First-principles data

* InGa3Se3S (P3m1), Hg dopant on an In site, site fraction 1/4: DFT (LDA) (remark: doubtful: it includes the strain energy of another functional's geometry) substitution energy 1.2 eV
* diamond (carbon), substitutional Si, site fraction 1/32: r2SCAN+D3(BJ) (remark: doubtful: it includes the strain energy of another functional's geometry) substitution energy 3.7 eV
* MgZn2O3 (I-4m2), Al dopant on a Mg site, -2.4% biaxial strain in the (001) plane, 1/5 doping: PET-MAD-S 1.6 (machine-learned potential) substitution energy -0.9 eV
* ScAlN2 (P-3m1), Hf dopant on a Sc site (site 1 of 2), site fraction 1/12: DFT (r2SCAN) (remark: doubtful) substitution energy 0.1 eV
* Pb3ZrTi2O9 (Cm), F dopant on an O site (site 3 of 6), site fraction 1/18: DFT (r2SCAN) (remark: doubtful: it includes the strain energy of another functional's geometry) substitution energy -0.1 eV
* MgZnO2 (P-4m2), La dopant on a Mg site, +2% biaxial strain in the (001) plane, 1/8 doping: DFT (PBE) substitution energy 0.0 eV
* Au3TaS2Te2 (Cmm2), Nb dopant on a Ta site, -0.8% biaxial strain in the (010) plane (indexed on the ordered cell), 1 in 4: PET-MAD-S 1.6 (machine-learned potential) substitution energy -0.2 eV
* CdSnSb2 (R3m), Al dopant on a Sn site, site fraction 1/7: PET-OMAD-S (machine-learned potential) substitution energy 0.0 eV
* inverse perovskite Ca3PbO, Mn dopant on a Pb site, site fraction 1/8: DFT (PBEsol) (remark: doubtful) substitution energy 4.1 eV
* MoSiAs (P4/nmm), Al dopant on a Si site, site fraction 1/8: PW91 (remark: doubtful: it includes the strain energy of another functional's geometry) substitution energy -0.3 eV
* 1T-titanium diselenide (P-3m1), S dopant on a Se site, site fraction 1/18: rev-vdW-DF2 substitution energy -0.5 eV
* 6R-calcium disilicide (R-3m), Ga dopant on a Si site (site 1 of 2), site fraction 1/16: PET-OMat-S (machine-learned potential) substitution energy -0.1 eV
* HgTe (F-43m), Sb substituting for Te, 1 in 16: DFT (r2SCAN) (remark: doubtful: it includes the strain energy of another functional's geometry) substitution energy 0.8 eV
* WMoSe2Te2 (P-6m2), Ta dopant on a W site, site fraction 1/4: rSCAN (remark: doubtful: it includes the strain energy of another functional's geometry) substitution energy -1.1 eV
* YScInN3 (P3m1), Zr substituting for Sc, 1 in 4: PET-OMat-S (machine-learned potential) substitution energy 0.2 eV
* monoclinic ZrO2 (P21/c), H substituting for O (3-fold site), 1 in 16: DFT (PBE) (remark: doubtful: it includes the strain energy of another functional's geometry) substitution energy 5.3 eV